crystal; symmetry; system; theory; remark; Hall carrier density at 295 K from the absolute value of the average Hall coefficient [×10²² cm⁻³]; Hall mobility μ_H at 295 K per nanometer of mean free path [cm² V⁻¹ s⁻¹]
MnP-type NiSi; Pnma; r2SCAN structure, axes b < a < c; PBEsol + Boltzmann transport with a constant mean free path; the same calculation in r2SCAN missed its lab check; 7.09; 0.710
η-AuSn4; Ccce; structure optimized with r2SCAN, axes chosen so that b > a > c; HSE06 + Boltzmann transport with a constant mean free path; the same calculation in r2SCAN missed its lab check; 23.1; 0.190
SrPd2Bi2; P21/m; r2SCAN structure, axes b < a < c; r²SCAN + Boltzmann transport with a constant mean free path; "this method missed its lab check; without dispersion, so weakly bound layers or chains may lie too far apart; so anisotropic that a polycrystal's value can lie far from the mean"; 2.92; 1.10
strontium nickel antimonide SrNi2Sb2; I4/mmm; r2SCAN lattice parameters and atomic positions; PBEsol + Boltzmann transport with a constant mean free path; the same calculation in r2SCAN missed its lab check; 4.22; 1.03
magnesium platinum arsenide MgPt5As; P4/mmm; r2SCAN lattice parameters and atomic positions; HSE06 + Boltzmann transport with a constant mean free path; the same calculation in r2SCAN missed its lab check; 1.63; 2.21
intermetallic RhSn2; I4/mcm; r2SCAN lattice parameters and atomic positions; r²SCAN + Boltzmann transport with a constant mean free path; "this method missed its lab check; the bands' parts of the mean Hall coefficient nearly cancel, so unequal scattering could change even its sign"; 3.36; 1.23
TaNi2; I4/mmm; r2SCAN structure; r²SCAN+SOC + Boltzmann transport with a constant mean free path; "the same calculation in r2SCAN missed its lab check; the lattice has imaginary phonons at 295 K in one or more functionals"; 6.69; 0.690
intermetallic ZrPtGa; P-62c; r2SCAN lattice parameters and atomic positions; r²SCAN + Boltzmann transport with a constant mean free path; "this method missed its lab check; so anisotropic that a polycrystal's value can lie far from the mean"; 0.655; 2.47